## cubic Sc4PdZn3 (Im-3m), spin-orbit: if heavy
r²SCAN results
phonon-limited resistivity at 300 K along the best direction in r2SCAN, with any correction for spin-orbit coupling: 39.01 μΩ cm
ratio of the highest to the lowest resistivity by direction in r2SCAN, with any correction for spin-orbit coupling: 1.00
phonon-limited resistivity at 77 K by Ziman's formula in r2SCAN, with any correction for spin-orbit coupling: 6.86 μΩ cm
rise of the phonon-limited resistivity with temperature at 300 K: 0.357 % per K
Drude lifetime of the electrons at 300 K in r2SCAN, with any correction for spin-orbit coupling: 12.2 fs
plasma energy in r2SCAN, with any correction for spin-orbit coupling: 3.21 eV

## orthorhombic Mg2MnPd6 (Pnma), (011) facet
r²SCAN results
work function: 4.51 eV

## ScSbS3 (Pnma)
r²SCAN results
density: 3.69 g/cm³
energy above competing phases: 1 meV/atom
cohesive energy: 4.34 eV/atom

## A15 Nb3In, (211) facet
r²SCAN results
work function: 4.01 eV

## rhombohedral Mg4Pt2Ag (R-3m)
r²SCAN results
net moment: 0.00 μB/atom

## orthorhombic Na2NiO2 (Cmc21)
r2SCAN+U+rVV10 results
shear modulus: 33 GPa
Young's modulus: 87 GPa

## scheelite-type SrMoO4 (I41/a), start: r²SCAN
GW (G0W0 from r2SCAN) results
calculated band gap: 6.23 eV

## tetragonal Nb4NiGe (P4/mcc), (110) facet, spin-restricted
r²SCAN results
surface energy: 2.66 J/m2